First-principles data

ZrO₂ (polar orthorhombic, Pca2_1) co-doped with Y on 12.5% and Ge on 6.25% of cation sites, with charge-compensating vacancies on 3.12% of the O sublattice, stress-free, one quasi-random Zr26Y4Ge2O62 cell, single domain, axis 1 the long one and 3 along the polarization as counted from fluorite
functional: r2SCAN+rVV10
remark: the polar phase is strongly distorted
clamped-ion component C33 of the elastic tensor: 418 GPa

H₂O₂-induced Ge–Ge bond oxidation in a GeH(GeH₃)(OH)-GeH₃ cluster modeling elemental Ge under aqueous conditions, 3 further explicit waters, etchant at 1 mol/L, multistep oxidation
functional: B3LYP-D4/C-PCM
remark: this method missed its lab check; ωB97M-V's barriers for Ge and SiGe are far above those from measured etch rates
ΔG at 25 °C from the lower to the upper of the two points defining the ωB97M-V barrier: 138.1 kJ/mol

AlH3(N(CH3)3) adsorbed on Al-terminated RuAl(100) precovered with 22.3 Ru per nm², 1.07 nm² cell
functional: RPBE//rev-vdW-DF2
remark: the same calculation in rev-vdW-DF2 missed its lab check on clean surfaces; a bond is so stretched that an adsorbate may be little more than its pieces; the program warned about an electronic state; a pose with a barely broken bond is lower; an adsorbed state may be short-lived; it may split as it lands; the layer is metastable
E_ads (negative if bound): -4.48 eV
shift in adsorption energy vs. the clean surface (positive if weaker): -3.20 eV

aqueous reaction H3PO4 + Y(OH)2(OSi(OH)3)(H2O) → Y(OH)2(OP(O)(OH)2)(H2O) + Si(OH)4, undissociated molecules at 1 mol/L in pure water, no explicit solvent
functional: LC-ωPBE-D3(BJ)/SMD//B3LYP-D4
remark: checked against only a few measurements
ΔG at 25 °C: -57.2 kJ/mol